## In₅AlN₆ (space group P3m1), carbon incorporated on the nitrogen sublattice (site 1 of 6), 1 out of 18
r²SCAN results
substitutional energy: 3.24 eV

## NiAl (space group R3̄m), mercury incorporated on the aluminum sublattice, 1 out of 16
GGA-PBEsol results
remark: doubtful
substitutional energy: 1.50 eV

## InGa₂SbBi₂ (space group P3m1), germanium incorporated on the gallium sublattice (next to 4 Bi), 1 out of 8
GGA-PBEsol results
substitutional energy: 0.58 eV

## Al₂SbAs (space group P4̄m2), silicon incorporated on the aluminum sublattice, 1 out of 16
GGA-PBEsol results
substitutional energy: 1.48 eV

## Si₂CO₂, aluminum incorporated on the silicon sublattice in a sheet, 1 out of 8
GGA-PBE results
remark: doubtful: it includes the strain energy of another functional's geometry
substitutional energy: 1.00 eV

## V₂AlC MAX phase (space group P6₃/mmc), indium incorporated on the aluminum sublattice, 1 out of 8
GGA-PBE results
substitutional energy: 0.83 eV

## InGaO₃ (space group Cm), fluorine incorporated on the oxygen sublattice (next to 2 Ga), 1 out of 18
DFT-LDA results
remark: doubtful: it includes the strain energy of another functional's geometry
substitutional energy: 0.11 eV

## CdHgTe₂ (space group P4̄m2), bismuth incorporated on the cadmium sublattice, 1 out of 8
r²SCAN results
remark: doubtful
substitutional energy: 2.09 eV

## Sc2InN3 (space group I4/mmm), Si substituting for N (next to 4 In and 2 Sc), 1 in 15
GGA-PBE results
substitutional energy: 5.07 eV

## GeSiO₄ (space group Cmmm), aluminum incorporated on the silicon sublattice, 1 out of 4
DFT-LDA results
remark: doubtful: it includes the strain energy of another functional's geometry
substitutional energy: 0.86 eV

## NaLi6Sc (space group R-3m), Ga substituting for Li (next to 4 Li, 1 Na and 3 Sc), 1 in 24
GGA-PBEsol results
substitutional energy: -1.58 eV

## ZrGeTe4 (space group Cmc21), Bi substituting for Te (site 1 of 4), 1 in 24
r2SCAN+D3(BJ)-ATM results
remark: doubtful
substitutional energy: 0.98 eV

## TaNbC2 (space group P3m1), V substituting for Ta, 1 in 9
PW91 results
remark: doubtful: it includes the strain energy of another functional's geometry
substitutional energy: 0.42 eV

## H₄NF phase I, carbon incorporated on the nitrogen sublattice, 1 out of 6
GGA-PBEsol results
remark: doubtful: it includes the strain energy of another functional's geometry
substitutional energy: 4.78 eV

## Ti₂Si₃C₅ (space group P3m1), vanadium incorporated on the titanium sublattice (site 1 of 2), 1 out of 6
r²SCAN results
substitutional energy: 0.93 eV

## Si₄CGe₃ (space group Amm2), aluminum incorporated on the silicon sublattice (next to 2 C), 1 out of 16
MACE-MPA-0 (machine-learned potential) results
substitutional energy: -0.66 eV

## MgSiO₃ (space group C2/m), gallium incorporated on the magnesium sublattice, 1 out of 6
PBE+D3 results
remark: doubtful: it includes the strain energy of another functional's geometry
substitutional energy: 3.85 eV

## NbWSe₄ (space group P6̄m2), molybdenum incorporated on the tungsten sublattice, 1 out of 4
DFT-LDA results
remark: doubtful: it includes the strain energy of another functional's geometry
substitutional energy: -0.50 eV

## Ir2Pd (space group I4/mmm), Ag substituting for Ir, 1 in 18
GGA-PBE results
substitutional energy: 1.11 eV

## In₇As₄Sb₃ (space group P1), cadmium incorporated on the indium sublattice (site 2 of 4), 1 out of 14
AM05 results
remark: doubtful: it includes the strain energy of another functional's geometry
substitutional energy: 0.75 eV

## byströmite (MgSb₂O₆), chlorine incorporated on the oxygen sublattice (site 1 of 2), 1 out of 24
SevenNet-0 (machine-learned potential) results
substitutional energy: 3.29 eV

## antifluorite Li₂Se (space group Fm3̄m), iodine incorporated on the selenium sublattice, 1 out of 16
r²SCAN results
substitutional energy: 2.63 eV

## RbKAl₂F₈ (space group Cmmm), gallium incorporated on the aluminum sublattice, 1 out of 4
GGA-PBEsol results
substitutional energy: 3.73 eV

## Ag, gold substitutional, 1 out of 27
r2SCAN+rVV10 results
substitutional energy: -0.24 eV

## CsMn₂P₂ (space group I4/mmm), arsenic incorporated on the phosphorus sublattice, 1 out of 10
GGA-PBE results
substitutional energy: 0.48 eV

## SnSb2Te4, Bi substituting for Sn in a sheet, under +1% of biaxial strain in its plane, 1 in 4
GGA-PBEsol results
substitutional energy: 0.67 eV

## corundum-type Rh₂O₃, platinum incorporated on the rhodium sublattice, 1 out of 16
vdW-DF-cx results
remark: doubtful: it includes the strain energy of another functional's geometry
substitutional energy: 1.86 eV

## CoNiCu₂Al₆ (space group P3m1), gold incorporated on the copper sublattice (next to 8 Al and 3 Co), 1 out of 6
DFT-LDA results
remark: doubtful: it includes the strain energy of another functional's geometry
substitutional energy: -0.28 eV

## SnSi₂Ge₃ (space group P3m1), bismuth incorporated on the silicon sublattice (site 2 of 2), 1 out of 8
vdW-DF2 results
remark: doubtful: it includes the strain energy of another functional's geometry
substitutional energy: 0.72 eV

## Li₂PtH₄ (space group I4/mmm), copper incorporated on the platinum sublattice, 1 out of 4
GGA-PBE results
remark: doubtful: it includes the strain energy of another functional's geometry
substitutional energy: 2.61 eV

## HfZrGe₂O₈ (space group I4̄m2), antimony incorporated on the germanium sublattice (site 1 of 2), 1 out of 6
r²SCAN results
remark: doubtful: it includes the strain energy of another functional's geometry
substitutional energy: 3.82 eV

## Y2PdNiBi2 (space group R3m), Co substituting for Ni, 1 in 4
GGA-PBEsol results
substitutional energy: 0.77 eV